First-principles data

With r²SCAN, we obtain for Mg2Li3SbTe2 (P3m1) a magnetization M of 0.00 μB/atom.

Calculations on CeB2 (P6/mmm) with PBE yield an average volume per atom of 12.3 Å^3/atom.

With r2SCAN+rVV10, we obtain for LaLuTe3 (Fddd) a magnetization M of 0.00 μB/atom.

With r²SCAN, we obtain for WNa3O4Br (P4/nmm) an average volume per atom of 17.2 Å^3/atom.

With r²SCAN, we obtain for HgRu2Ba2As2 (I4/mmm) an E_f of -0.78 eV atom⁻¹.

With vdW-DF3-opt2, we obtain for BaGeO3 (R-3) a magnetization M of 0.00 μB/atom.

Calculations on MoTiN2 (P63/mmc) with r²SCAN yield a magnetization M of 0.00 μB/atom.

With r2SCAN, we obtain for CuAlO2 doped with magnesium (10^20.7 atoms/cm³) and silver (10^17.4 atoms/cm³) and grown in 10^−0.5 bar of hydrogen at 1100 °C, copper share 1 and anion share 1 (remark: hydrogen from H2 or its compound with the anion, whichever gives it the lower chemical potential) a log10 p (cm^-3) of 19.57 and a supersaturation of the dopant of -0.438 eV.

With r²SCAN, we obtain for Li3KO2 (C2/m) a ρ of 2.26 g/cm3, an energy relative to competing phases of 51 meV per atom and a cohesion energy of 3.60 eV atom⁻¹.

Calculations on the TaBiAg2O6 (0001) surface (R-3) with r2SCAN+rVV10 (remark: may be polar) yield a surface energy γ of 1.01 J m⁻².

With r²SCAN, we obtain for HfNF (Pbcm) a rigidity modulus of 56.1 GPa and a modulus of elasticity of 149 GPa.

With spin-polarised PBEsol, we obtain for Rh/Co1/Re1/Zn1 at +1.5% strain a work function (WF) of 4.80 eV and a W_sep of the cap of 6.68 J m⁻².

With r²SCAN, we obtain for InCu4Mg (F-43m) a ρ of 7.66 g/cm3, an energy relative to competing phases of -26 meV per atom, a cohesion energy of 3.41 eV atom⁻¹ and a DOS(EF) of 0.42 per eV per atom.

Calculations on CuMgO2 (C2/m) with r²SCAN yield a ρ of 5.10 g/cm3 and a cohesion energy of 4.64 eV atom⁻¹.

Calculations on BCl3 at a temperature of 200 °C with B3LYP-D3(BJ) saddle energies with OrbMol vibrations in transition-state theory yield a log10 of the oxide selectivity of -4.31.

Calculations on a P vacancy defect in AlMg3P3 (P21/c) with the study of a defect in HSE06 (on r2SCAN's structures) yield a HSE06 donor ionization energy of 0.35 eV, a HSE06 defect acceptor level above the VBM of 2.38 eV and an energy distance from the anion vacancy's deepest charge transition level to the closer band edge with the HSE06 hybrid functional of 0.90 eV.

With r²SCAN, we obtain for PrRhSi (P213) an average volume per atom of 21.3 Å^3/atom.

With r2SCAN+rVV10, we obtain for Re6Te3Se8 (P1) an E_f of -0.34 eV atom⁻¹.

Calculations on Si: the Si(001) surface with 4 Cl added and 2 Si removed, structure d079f7 with PBEsol yield a total energy change from the initial state of -0.80 eV.

With r²SCAN, we obtain for Ag2Si2O5 (Pc) a high-frequency dielectric constant of 3.16, a min. optical phonon freq. (Γ point) of 27 cm⁻¹ and a highest zone-centre vibrational frequency including the LO shift of 1255 cm⁻¹.

Calculations on Rh/Ir/Pt(111) with RPBE yield a d-band center of -1.82 eV, a lowest energy of exchange with the subsurface layer of 0.06 eV and a signed deviation of OH from the scaling relation of -0.14 eV.

With optB86b-vdW, we obtain for the BiICl2 (111) surface (C2/m) a surface energy γ of 0.23 J m⁻².

Calculations on Mg(pyz)2(SiF6) under +2% strain with r2SCAN-D4 yield a binding energy of CO2 of 42.9 kJ mol⁻¹ and a binding energy of C2H2 of 47.7 kJ mol⁻¹.

With r²SCAN, we obtain for Sn3AlNb5 (Cmcm) an average volume per atom of 19.0 Å^3/atom.

With RPBE, we obtain for the BiSn5U2 (112) surface (Pmmm) an Ead of H using RPBE of 0.40 eV, a *CO adsorption energy ΔE from RPBE of -0.81 eV and a relative adsorption energy Ead(H) − Ead(CO) at the RPBE level of 1.21 eV.

With r²SCAN, we obtain for Cd3Zn3B4O12 (R3) an average volume per atom of 11.5 Å^3/atom.

With r2SCAN+rVV10, we obtain for Pb4ThNa (P4/mmm) an average volume per atom of 28.3 Å^3/atom.

With r²SCAN, we obtain for wurtzite GaP (P63mc) an electronic contribution to the dielectric constant from r2SCAN of 9.16. Experiment gives GaP (F-43m) an electronic permittivity of 9.08.

Calculations on Ni2EuSb2 (I4/mmm) with r²SCAN yield a largest local moment of 6.84 μ_B, a spontaneous magnetization of 0.00 T, a magnitude of the spin polarization at the Fermi level of 0.0 % and a magnetic energy difference ΔE = E_other − EFM (lowest-energy other order) of -7 meV per magnetic atom.

Calculations on InTlCl6 (C2/m) with r2SCAN+rVV10 yield a ρ of 4.18 g/cm3, an energy relative to competing phases of 34 meV per atom and a cohesion energy of 2.77 eV atom⁻¹.

Calculations on PtIr3 (Pm-3m) with r²SCAN yield an E_f of 0.10 eV atom⁻¹.

Calculations on the GaAu5 (10-10) surface (P63/mcm) with r²SCAN yield a work function of 4.70 eV.